1. BaSiGe (Amm2): DFT (LDA) (remark: doubtful: it includes the strain energy of another functional's geometry) mixing energy relative to BaSi2 and BaGe2 in the P6/mmm structure 27.07 meV per atom